Computed values

amorphous InGaZnO₄ quenched at 270 K/ps, Ga atom (neighbours O at 1.82, 1.83 and 1.86 Å; nearest metal Zn at 3.18 Å; 1.84 Å from the defect) at an O vacancy (charge +1; the missing O was bonded to 2 Ga and 1 Zn; nearest metals Ga at 1.8 Å, Ga at 2.0 Å, Zn at 2.5 Å, Zn at 3.1 Å and In at 3.3 Å); HSE06 on r2SCAN geometries (remark: a learned potential made the glass; this form is never the stable one in HSE06); Ns↑ − Ns↓ in the atom's PAW sphere: 0.044 electrons; l = 1 projected spin population in the atom's PAW augmentation sphere: 0.064 electrons; atomic d spin population ρd within the PAW radius: 0.009 electrons
amorphous In-Ga oxide (In:Ga = 1:2), O atom (neighbours Ga at 1.89 Å (which has 4 O), Ga at 2.01 Å (5 O), In at 2.16 Å (5 O), In at 2.37 Å (3 O); 4.93 Å from the defect) at an O vacancy holding one H (charge 0; as H on metal; the missing O was bonded to 2 In and 1 Ga; nearest metals Ga at 1.6 Å, In at 2.2 Å, In at 2.7 Å, Ga at 3.1 Å and Ga at 3.4 Å); r²SCAN (remark: a learned potential made the glass; this form is never the stable one in HSE06); Ns↑ − Ns↓ in the atom's PAW sphere: 0.009 electrons; l = 1 projected spin population in the atom's PAW augmentation sphere: 0.051 electrons
amorphous GaZnO_x (Ga/Zn = 1/2), Ga atom (neighbours O at 1.86, 1.89, 2.01 and 2.07 Å; nearest metal Zn at 2.84 Å; 1.97 Å from the defect) with the most spin in its sphere at an O vacancy (charge +1; the missing O was bonded to 1 Ga and 3 Zn; nearest metals Ga at 2.0 Å, Zn at 2.1 Å, Zn at 2.3 Å, Zn at 2.4 Å and Zn at 3.5 Å); LAK on r2SCAN geometries (remark: a learned potential made the glass; this form is never the stable one in HSE06); Ns↑ − Ns↓ in the atom's PAW sphere: 0.077 electrons; l = 1 projected spin population in the atom's PAW augmentation sphere: 0.064 electrons; atomic d spin population ρd within the PAW radius: 0.004 electrons
amorphous InZnO_x (In/Zn = 1/1), In atom (neighbours O at 2.07, 2.11, 2.13, 2.16 and 2.39 Å; H at 2.43 Å; nearest metal Zn at 2.99 Å; 2.43 Å from the defect) at interstitial H (charge 0; as H on metal; nearest metals Zn at 1.7 Å, In at 2.1 Å, In at 2.4 Å, In at 3.0 Å and In at 3.3 Å); r²SCAN (remark: a learned potential made the glass; the structure isn't a minimum in HSE06; this form is never the stable one in HSE06); Ns↑ − Ns↓ in the atom's PAW sphere: -0.003 electrons; l = 1 projected spin population in the atom's PAW augmentation sphere: -0.003 electrons; atomic d spin population ρd within the PAW radius: 0.001 electrons
a-In–Ga–Zn–O with cation ratio In:Ga:Zn = 3:1:1, H atom (neighbours Zn at 1.82 Å (which has 3 O), Zn at 1.98 Å (4 O); nearest O at 2.49 and 2.70 Å) with the most spin in its sphere at an O vacancy holding two H (charge +1; as two H on metals; the missing O was bonded to 1 In and 3 Zn; nearest metals Zn at 2.0 Å, Zn at 2.1 Å, In at 2.2 Å, Zn at 2.8 Å and Zn at 3.3 Å); LAK on r2SCAN geometries (remark: a learned potential made the glass; the structure isn't a minimum in HSE06; this form is never the stable one in HSE06); Ns↑ − Ns↓ in the atom's PAW sphere: 0.146 electrons
a-In–Ga–Zn–O with cation ratio In:Ga:Zn = 2:1:2, In atom (neighbours O at 2.09, 2.11, 2.13, 2.16 and 2.19 Å; nearest metal Zn at 3.03 Å; 4.77 Å from the defect) at an O vacancy (charge +1; the missing O was bonded to 2 Ga and 1 Zn; nearest metals Ga at 1.7 Å, Zn at 2.0 Å, Ga at 2.3 Å, Zn at 3.0 Å and In at 3.1 Å); LAK on r2SCAN geometries (remark: a learned potential made the glass; it may ionize in a larger cell; this form is never the stable one in HSE06); Ns↑ − Ns↓ in the atom's PAW sphere: 0.006 electrons; l = 1 projected spin population in the atom's PAW augmentation sphere: 0.003 electrons; atomic d spin population ρd within the PAW radius: 0.001 electrons
amorphous InZnO_x (In/Zn = 2/1), O atom (neighbours In at 2.13 Å (which has 6 O), In at 2.13 Å (4 O), In at 2.14 Å (6 O), In at 2.31 Å (6 O); 3.58 Å from the defect) at an O vacancy (charge +1; the missing O was bonded to 4 In; nearest metals In at 2.0 Å, In at 2.3 Å, In at 2.4 Å, In at 2.8 Å and Zn at 3.7 Å); LAK on r2SCAN geometries (remark: a learned potential made the glass; the structure isn't a minimum in HSE06; it may ionize in a larger cell; this form is never the stable one in HSE06); Ns↑ − Ns↓ in the atom's PAW sphere: 0.004 electrons; l = 1 projected spin population in the atom's PAW augmentation sphere: 0.036 electrons
amorphous InGaO_x (In/Ga = 3/1), O atom (neighbours Ga at 1.89 Å (which has 3 O), In at 2.22 Å (5 O), In at 2.27 Å (6 O), In at 2.36 Å (5 O); 2.65 Å from the defect) at an O vacancy (charge +1; the missing O was bonded to 3 In and 1 Ga; nearest metals Ga at 1.8 Å, In at 2.3 Å, In at 2.4 Å, In at 3.2 Å and In at 3.7 Å); r²SCAN (remark: a learned potential made the glass; it may ionize in a larger cell; this form is never the stable one in HSE06); Ns↑ − Ns↓ in the atom's PAW sphere: 0.009 electrons; l = 1 projected spin population in the atom's PAW augmentation sphere: 0.054 electrons
amorphous In-Zn oxide (In:Zn = 1:5), In atom (neighbours O at 2.13, 2.13, 2.15, 2.17 and 2.18 Å; nearest metal Zn at 2.97 Å; 5.35 Å from the defect) at an O vacancy (charge +1; the missing O was bonded to 4 Zn; nearest metals Zn at 1.9 Å, Zn at 1.9 Å, Zn at 2.0 Å, Zn at 2.1 Å and Zn at 3.5 Å); HSE06 on r2SCAN geometries (remark: a learned potential made the glass; it may ionize in a larger cell; this form is never the stable one in HSE06); Ns↑ − Ns↓ in the atom's PAW sphere: 0.002 electrons; l = 1 projected spin population in the atom's PAW augmentation sphere: 0.000 electrons; atomic d spin population ρd within the PAW radius: 0.000 electrons
amorphous-phase Ga₂O₃, Ga atom (neighbours O at 1.87, 1.90, 1.93, 1.96 and 1.99 Å; nearest metal Ga at 2.90 Å; 4.67 Å from the defect) at an O vacancy holding one H (charge 0; as H on metal; the missing O was bonded to 3 Ga; nearest metals Ga at 1.7 Å, Ga at 1.9 Å, Ga at 2.5 Å, Ga at 3.3 Å and Ga at 3.3 Å); r²SCAN (remark: a learned potential made the glass; this form is never the stable one in HSE06); Ns↑ − Ns↓ in the atom's PAW sphere: 0.005 electrons; l = 1 projected spin population in the atom's PAW augmentation sphere: 0.004 electrons; atomic d spin population ρd within the PAW radius: 0.001 electrons
amorphous GaZnO_x (Ga/Zn = 5/1), Ga atom (neighbours O at 1.79, 1.84, 1.87 and 1.87 Å; nearest metal Zn at 3.02 Å; 4.48 Å from the defect) at an O vacancy (charge +1; the missing O was bonded to 3 Ga; nearest metals Ga at 1.6 Å, Ga at 2.3 Å, Ga at 2.5 Å, Ga at 2.9 Å and Ga at 3.3 Å); LAK on r2SCAN geometries (remark: a learned potential made the glass; it may ionize in a larger cell; this form is never the stable one in HSE06); Ns↑ − Ns↓ in the atom's PAW sphere: 0.005 electrons; l = 1 projected spin population in the atom's PAW augmentation sphere: 0.003 electrons; atomic d spin population ρd within the PAW radius: 0.001 electrons
a-In–Ga–Zn–O with cation ratio In:Ga:Zn = 1:2:1, O atom (neighbours Ga at 1.84 Å (which has 4 O), Zn at 2.06 Å (4 O), In at 2.25 Å (6 O); 2.88 Å from the defect) at interstitial H (charge 0; as H on metal; nearest metals Zn at 1.6 Å, Ga at 2.6 Å, Zn at 3.2 Å, Ga at 3.4 Å and In at 3.4 Å); r²SCAN (remark: a learned potential made the glass; the structure isn't a minimum in HSE06; this form is never the stable one in HSE06); Ns↑ − Ns↓ in the atom's PAW sphere: 0.004 electrons; l = 1 projected spin population in the atom's PAW augmentation sphere: 0.081 electrons
a-In–Ga–Zn–O with cation ratio In:Ga:Zn = 1:1:2, Ga atom (neighbours O at 1.88, 1.93, 1.93 and 2.07 Å; nearest metal Zn at 2.81 Å; 1.76 Å from the defect) at an O vacancy (charge +1; the missing O was bonded to 2 Ga and 1 Zn; nearest metals Ga at 1.5 Å, Ga at 1.8 Å, Zn at 2.0 Å, In at 3.2 Å and Zn at 3.2 Å); r²SCAN (remark: a learned potential made the glass; the structure isn't a minimum in HSE06; this form is never the stable one in HSE06); Ns↑ − Ns↓ in the atom's PAW sphere: 0.021 electrons; l = 1 projected spin population in the atom's PAW augmentation sphere: 0.047 electrons; atomic d spin population ρd within the PAW radius: 0.015 electrons
amorphous In-Ga-Zn oxide (In:Ga:Zn = 1:3:6), In atom (neighbours O at 2.10, 2.13, 2.17, 2.18 and 2.20 Å; nearest metal Ga at 3.06 Å; 5.06 Å from the defect) at an O vacancy (charge +1; the missing O was bonded to 1 Ga and 2 Zn; nearest metals Zn at 1.8 Å, Ga at 1.8 Å, Ga at 2.8 Å, Zn at 2.9 Å and Zn at 3.4 Å); LAK on r2SCAN geometries (remark: a learned potential made the glass; it may ionize in a larger cell; this form is never the stable one in HSE06); Ns↑ − Ns↓ in the atom's PAW sphere: 0.003 electrons; l = 1 projected spin population in the atom's PAW augmentation sphere: 0.001 electrons; atomic d spin population ρd within the PAW radius: 0.000 electrons
amorphous In-Zn oxide (In:Zn = 1:3), Zn atom (neighbours O at 1.93, 2.01, 2.03 and 2.07 Å; H at 2.02 Å; nearest metal Zn at 2.86 Å; 2.02 Å from the defect) at interstitial H (charge 0; as H on metal; nearest metals Zn at 1.7 Å, Zn at 2.0 Å, Zn at 2.0 Å, Zn at 2.7 Å and Zn at 3.1 Å); LAK on r2SCAN geometries (remark: a learned potential made the glass; the structure isn't a minimum in HSE06; this form is never the stable one in HSE06); Ns↑ − Ns↓ in the atom's PAW sphere: -0.005 electrons; l = 1 projected spin population in the atom's PAW augmentation sphere: -0.004 electrons; atomic d spin population ρd within the PAW radius: 0.018 electrons
a-In–Ga–Zn–O with cation ratio In:Ga:Zn = 1:4:1, Ga atom (neighbours O at 1.83, 1.84 and 1.86 Å; nearest metal Zn at 2.81 Å; 1.77 Å from the defect) with the most spin in its sphere at an O vacancy (charge +1; the missing O was bonded to 2 Ga and 1 Zn; nearest metals Zn at 1.8 Å, Ga at 1.8 Å, Ga at 2.3 Å, Zn at 3.5 Å and In at 3.6 Å); LAK on r2SCAN geometries (remark: a learned potential made the glass; this form is never the stable one in HSE06); Ns↑ − Ns↓ in the atom's PAW sphere: 0.095 electrons; l = 1 projected spin population in the atom's PAW augmentation sphere: 0.106 electrons; atomic d spin population ρd within the PAW radius: 0.010 electrons